GGA-PBE run on SbAsTa2O8 (Pnn2) (remark: doubtful: the cell and its end members may not have kept one structure) finished: ΔE_mix vs. Pnna AsTaO4 and Pnna SbTaO4 = -4.107 meV atom⁻¹